[GGA-PBEsol] PtSeTe [P21/m], neutral Pt vacancy, 24-atom cell: average outward movement of the atoms coordinating the defect site = 0.053 angstrom, largest displacement of a host atom = 0.274 angstrom